{"compound": "Al(C2H5)3* → Al(C2H5)2* + C2H5* on the (110) face of NiAl, Al/Ni-terminated, with 0.6 iPr-amd nm⁻² preadsorbed", "system": "1.64 nm² cell, iPr-amd: N,N'-diisopropylacetamidinate", "method": "RPBE//rev-vdW-DF2", "remark": "the reactant is unbound in this method, so this means little", "transition-state energy relative to the adsorbed reactant [eV]": 0.34}
{"compound": "amorphous oxide with a metal composition of In:Ga:Zn = 1:2:1", "system": "O atom (bonded to 2 In, 1 Ga and 1 Zn; 3.18 Å from the defect) at interstitial H (charge +1; as a hydroxyl; nearest metals Ga at 2.5 Å, In at 2.7 Å, In at 3.0 Å, Zn at 3.0 Å and Ga at 3.1 Å)", "method": "r2SCAN", "remark": "not checked against measurements; a learned potential made the glass; without the cell's charged background, about 0.2 eV higher per unit of positive charge; with the core hole its sign may differ", "ΔE_B(O 1s, initial state) with respect to the pristine-film O average [eV]": 0.21, "initial-state ΔBE(O 1s) vs. the same atom without the defect [eV]": 0.40}
{"compound": "Mg- and Ta-codoped o-HfO2 (Pca2₁), Mg at 3.12% and Ta at 6.25% of the cation sublattice", "system": "fully relaxed, single Hf29Ta2MgO64 SQS", "method": "r2SCAN+rVV10", "mean Z* of Ta [e]": 6.18, "mean Z* of Hf [e]": 5.21, "mean Z* of Mg [e]": 2.39, "mean Z* of O [e]": -2.59}
{"compound": "hexagonal lanthanum oxide", "system": "pair made of N substituting for O and Hf substituting for La, most favourable atomic arrangement for each defect charge", "method": "DD-r2SCAN", "remark": "its two charges lie on unlike sites or axes; not checked against measurements", "E(+3/0) - E_VBM [eV]": 2.51, "∂(ε(+3/0) − E_VBM)/∂P [meV/GPa]": -12, "d(E_C − E_T)/dp, +3/0 level [meV/GPa]": 15}